* rutile magnesium fluoride in P4$_2$/mnm, Sn on the Mg site: DFT-HSE06 most positive stable charge state 2 e, q$_{min}$ (lowest stable charge state) -1 e
* an isolated pair of neutral Au and Hg atoms, lowest electronic state found, the interaction energy over the bare nuclei's repulsion: scalar-relativistic r²SCAN (remark: not checked against measurements) Coulomb screening factor for atoms 1 Å apart 0.00417, Coulomb screening factor for atoms 1.1 Å apart 0.00296, Coulomb screening factor for atoms 1.2 Å apart 0.00211, Coulomb screening factor for atoms 1.3 Å apart 0.00149, Coulomb screening factor for atoms 1.4 Å apart 0.00106, Coulomb screening factor for atoms 1.5 Å apart 0.000739
* monoclinic (P21/c) HfO2 with Nd on 6.25% of the cation sites and compensating vacancies on 1.56% of the O sites, stress-free, one quasi-random Hf30Nd2O63 cell: DFT-PBEsol (remark: not checked against measurements) shortest axis of the pseudocubic unit cell 5.122 Å, intermediate pseudocubic lattice parameter 5.211 Å, long-axis lattice parameter of the pseudocubic cell 5.287 Å
* low-density amorphous InGaZnO$_4$ (5.53 g/cm³), O atom (neighbours Ga at 1.82 Å (which has 4 O), Ga at 1.89 Å (4 O), In at 2.18 Å (6 O); 2.99 Å from the defect) at an O vacancy holding one H (charge +1; as H on metal; the missing O was bonded to 1 Ga and 2 Zn; nearest metals Ga at 1.7 Å, Zn at 2.0 Å, Ga at 3.0 Å, Zn at 3.1 Å and Ga at 3.7 Å): LAK on r²SCAN geometries (remark: such values missed their lab check; a learned potential made the glass) C_Q (e²qQ/h) of ¹⁷O 4.48 MHz, asymmetry parameter η of the electric field gradient tensor 0.47
* an O vacancy near the interface of amorphous HfO2 on amorphous InGa3Zn2O8, 5.8 Å into the amorphous HfO2 from interface 1: TASK (remark: one site in one model; shallow levels aren't counted; a lower structure may be missing) q for E$_{VBM}$ ≤ E$_F$ ≤ E$_{CBM}$ in a-InGa$_3$Zn$_2$O$_8$ 2 e
* β-silicon nitride, H at an interstitial site next to H at an interstitial site, charge -1, spin 1/2, about Cs symmetry, nucleus: N with 3 Si at 1.71 to 1.75 Å, 1.75 Å from the atom with the most spin, mean of 2 alike, the higher in isotropic coupling's size of 2 such: DFT-HSE06 (remark: this charge is never the stable one) ¹⁴N isotropic hyperfine coupling constant 40.7 MHz, nitrogen-14 anisotropic hyperfine parameter (A∥ − a)/2 1.35 MHz, ¹⁴N NQCC -2.15 MHz, η$_Q$ 0.15, N↑ − N↓ in the atom's Voronoi cell 0.058 electrons, local s-channel spin population (PAW-sphere projection) 0.012 electrons
* P at the Σ3 [1$\bar{1}$0] symmetric tilt grain boundary with (111) boundary plane in bcc Mo, interstitial, 5.82 solute atoms per nm²: DFT-r2SCAN (remark: the solute changed the boundary's structure) nearest-neighbour P–Mo spacing (minimum) 2.33 Å, QTAIM (Bader) atomic charge of the P solute -1.07 e, dilation normal to the GB plane relative to the clean GB 0.60 Å
* gaseous WCp(NO), name: (cyclopentadienyl)(nitrosyl)tungsten: binary-encounter-Bethe (BEB) theory on Hartree-Fock orbitals with an ωB97M-V threshold (remark: not checked against measurements; its ionization threshold is unsure; Hartree-Fock's electronic state may differ from DFT's; a ground state's spin is unsure; spin-contaminated) peak electron-impact TICS 18.2 Å², electron impact energy at maximum σ$_{ion}$ 77 eV
* polar orthorhombic (Pca21) HfO2, clamped to the polar phase's (011) plane at -2% biaxial strain, in its own lowest orientation: DFT-PBEsol (remark: not checked against measurements) energy difference from the polar Pca2_1 film, E − E$_{film}$(Pca2_1) 0.0 meV per formula unit
* SiH$_3$Cl adsorbate on Mo$_3$Si(110), Si-terminated: RPBE//rev-vdW-DF2 (remark: the same calculation in rev-vdW-DF2 missed its lab check on binding energies) ΔG$_{ads}$ (harmonic approximation, 200 °C, 10 Pa) 0.36 eV, ΔG$_{ads}$ (harmonic approximation, 300 °C, 10 Pa) 0.61 eV, ΔG$_{ads}$ (harmonic approximation, 400 °C, 10 Pa) 0.87 eV
* w-Al$_{0.67}$Sc$_{0.33}$N:B with B at 16.7% of cation sites, (0001) film at +2% biaxial strain, one quasi-random Al24Sc16B8N48 cell: DFT-r2SCAN (remark: the same calculation in r2SCAN+rVV10 missed its lab check) ion-clamped dielectric constant perpendicular to c 5.27, electronic dielectric constant along [0001] 5.42
* titanium disilicide in Fddd, Ti-on-Si antisite, with a the shortest axis and c the longest: PBEsol + defect scattering theory (remark: not checked against measurements) direction-averaged residual resistivity per atomic percent in the dilute limit 27.8 μΩ cm per at.%